Calculated properties

Ni<sub>7</sub>As (Fm-3m), double counting: fixed, bands: r2scan, kelvin: 600
functional: r2SCAN+DMFT at 600 K with a fixed double counting
magnetic ions' share of the states at the poorer edge of the gap by DMFT, taken as 0 if there is no gap or a wide band sets it: 0.00 %

Sr<sub>2</sub>Cu<sub>6</sub>P<sub>5</sub> (I4/mmm)
functional: the RPA on formation and cohesion (on r2SCAN's orbitals)
cohesive energy by the RPA: 3.53 eV per atom
formation energy by the RPA: -0.508 eV per atom

TaTc (Pm-3m)
functional: DFT-r2SCAN
density: 14.52 g/cm³
energy above competing phases: -181 meV/atom
cohesive energy: 7.69 eV/atom
states at Fermi level: 0.21 per eV per atom

Sc2O3 (P-3m1)
functional: DFT-r2SCAN
shear modulus: 42 GPa
Young's modulus: 118 GPa
expt.: Sc2O3 (Ia-3): Young's modulus 225 GPa (ceramic); Sc2O3 (cubic, Ia-3): shear modulus 90 GPa (293 K)

Y<sub>4</sub>Ni<sub>2</sub>Zn<sub>3</sub> (P2/m), (100)-oriented surface, spin-restricted
functional: DFT-r2SCAN
work function: 3.0 eV

Hf<sub>3</sub>Pt<sub>4</sub>Sb<sub>4</sub> (I-42m)
functional: DFT-r2SCAN
density: 11.87 g/cm³
energy above competing phases: -125 meV/atom
cohesive energy: 5.69 eV/atom

TaCo<sub>2</sub>B<sub>2</sub> (C2/m), double counting: fixed, bands: r2scan, kelvin: 600
functional: r2SCAN+DMFT at 600 K with a fixed double counting, paramagnetic
paramagnet's gap by DMFT: 0.0 eV
mass enhancement by DMFT: 1.39
electronic heat capacity coefficient γ by DMFT, per formula unit: 10.1 mJ/(mol K²)
paramagnet's largest lasting local moment along one axis by DMFT: 0.28 μB
largest instantaneous local moment along one axis by DMFT: 1.44 μB

MgNiSnO4 (Imma)
functional: r2SCAN+DMFT at 600 K
magnetic ions' share of the states at the poorer edge of the gap by DMFT, taken as 0 if there is no gap or a wide band sets it: 0.00 %